| Compound | Symmetry | System | Functional | Remark | Result |
|---|---|---|---|---|---|
| B4P3As | Amm2 | - | PBEsol | - | lowest optical phonon at the zone centre (negative if imaginary) 168.8 cm⁻¹ |
| AuAgGeO2 | C2/c | keeping the AgAuSnO2 lattice | WC | - | electron effective mass 1.38 m_e |
| Al3Co2Mn | P4/mmm | - | HSE06 | doubtful: the cell isn't fully relaxed | volume 12 Å³/atom |
| M-type lutetium orthotantalate | - | (001) plane strained biaxially by -1% | r²SCAN | - | electron effective mass 1.61 m_e |
| Sn3Cu2AuPd6 | Pmmm | (010) plane strained biaxially by -0.75% | SevenNet-0 (machine-learned potential) | - | lowest optical phonon at the zone centre (negative if imaginary) 26.33 cm⁻¹ |
| PdTl2F3Br | Amm2 | applied [001]–[100] shear of +2.25% | MS0 | - | electron effective mass 0.88 m_e |
| IrSb | Fm-3m | - | r²SCAN | - | formation energy 0.2 eV/atom |
| Fe2RuSr3O9 | P-3m1 | - | SCAN+rVV10 | doubtful: it includes the strain energy of another functional's geometry | formation energy -2.3 eV/atom |